| formula | symmetry | case | functional | theoretical E_gap at the surface [eV] |
|---|---|---|---|---|
| chalcopyrite-type ZnSiP2 | - | (101) slab, terminated by a half-occupied layer of P, with Zn beneath | DFT (r2SCAN) | 1.23 |
| Sr2CuFeO3S | P4/nmm | (001) slab, terminated by a half-occupied layer of Cu, with S beneath | DFT (r2SCAN) | 0.99 |
| KBiSe2 | R-3m | (0001) surface, ending in half a plane of K over Se | r2SCAN+rVV10 | 1.47 |
| NaEu(C2O4)(SO3)·3H2O | P-1 | (001) slab, C-terminated, with OH beneath | r2SCAN+rVV10 | 0.00 |
| Na2UF6 | P-3 | (11-20) surface, ending in half a plane of F over half a plane of F and F | r2SCAN+U | 1.63 |
| 2H-BaMnO3 | P63/mmc | (11-20) slab, O-terminated, with BaMnO beneath | r2SCAN+U | 2.08 |
| antifluorite Rb2S | - | (111) slab, Rb-terminated, with S beneath | r2SCAN+rVV10 | 2.28 |
| Ba2In5P5 | Pnma | (102) surface, ending in 2 In over 2 P | r2SCAN+rVV10 | 0.59 |
| Zr(C2O4)(OH)2 | C2/c | (10-1) slab, O-terminated, with H beneath | DFT (r2SCAN) | 3.58 |
| C15H16AgN3O3S | P-1 | (100) slab, terminated by H (out of CH3S), with a half-occupied layer of H, C, a half-occupied layer of H, CH2S (out of CH3S) and C beneath | r2SCAN+rVV10 | 2.90 |
| 2H-GaAs | - | (21-30) slab, GaAs-terminated, with GaAs beneath | DFT (r2SCAN) | 0.97 |
| PdGeF6 | R-3 | (10-11) surface, ending in half a plane of Pd over F | DFT (r2SCAN) | 1.16 |
| Li2NbF6 | P-31m | (10-10) surface, ending in LiF2 over NbF2 | DFT (r2SCAN) | 0.62 |
| NaLuS2 | R-3m | (10-14) slab, S-terminated, with NaLu beneath | DFT (r2SCAN) | 2.68 |
| vacancy-ordered double perovskite Cs2PtCl6 | - | (331) slab, terminated by 2 Cl, with CsCl beneath | r2SCAN+rVV10 | 1.88 |
| monoclinic Gd2MoO6 | - | (010) slab, terminated by 2 O, with 2 O, 2 O and 3 Gd beneath | DFT (r2SCAN) | 1.94 |
| Ba2Mn2OSe2F2 | I4/mmm | (101) surface, ending in half a plane of MnO over Ba | DFT (r2SCAN) | 1.05 |
| Ba2InGaO5 | Imma | (130) slab, terminated by a half-occupied layer of Ga, with O beneath | DFT (r2SCAN) | 0.00 |
| Sr2ZrSnO6 | Fm-3m | (210) slab, terminated by a half-occupied layer of Sr2O2, with ZrSnO4 beneath | DFT (r2SCAN) | 3.36 |
| orthorhombic Bi2SiO5 | Cmc21 | (110) slab, Bi-terminated, with O beneath | DFT (r2SCAN) | 3.10 |
| Ba3TeS2 | P-3m1 | (10-12) slab, Ba3TeS2-terminated, with Ba3TeS2 beneath | r2SCAN+rVV10 | 1.71 |
| SrP7 | P21/c | (001) surface, ending in P over P, P, P, P and P | DFT (r2SCAN) | 0.00 |
| CdAs2 | I4122 | (100) slab, terminated by a half-occupied layer of Cd, with As beneath | r2SCAN+rVV10 | 0.62 |
| BaLaCuO3 | Cmcm | (130) surface, ending in O over CuO2 | DFT (r2SCAN) | 2.29 |